First-principles data

wurtzite-type AlN with lanthanum on 25% of the cation sites, filling adjoining basal planes sequentially (σ = 0, Al36La12N48 supercell) was studied in r2SCAN+rVV10 (remark: the cell is held, and may deform if free), where its average Z*_Born(La) for directions perpendicular to c equals 4.39 e, its average Born effective charge of La along the c axis equals 2.73 e, its average Z*_Born(Al) for directions perpendicular to c equals 2.54 e, its average Born effective charge of Al along the c axis equals 3.09 e, its average Z*_Born(N) for directions perpendicular to c equals -3.00 e and its average Born effective charge of N along the c axis equals -3.00 e. Within r2SCAN+rVV10, La,Al-codoped t-HfO2 (P42/nmc) with 3.12% La and 3.12% Al on the cation sublattice and 1.56% of O sites vacant for charge compensation (zero stress, one Hf30LaAlO63 special quasirandom structure (SQS)) (remark: the tetragonal cell is distorted, and is tetragonal only on average) is found to have a mean Born charge of lanthanum of 4.14 e, a mean Born charge of hafnium of 5.22 e, a mean Born charge of aluminum of 3.20 e and a mean Born charge of oxygen of -2.60 e.